Crystal & Space group & Functional & Average distance from the K site to its 3 nearest neighbors [Å] \\
\hline
K2CO3 & P21/m & DFT-PBEsol & 2.673 \\